At the r2SCAN level, substitutional Ni on Ti sites at the (131) twin boundary in C54 TiSi2 (2.74 solute atoms per nm², with a the shortest axis and c the longest) shows a shortest Ni–Si interatomic distance of 2.33 Å, a Bader charge qB of the Ni impurity of -0.31 e and an expansion normal to the boundary relative to the clean boundary of -0.01 Å.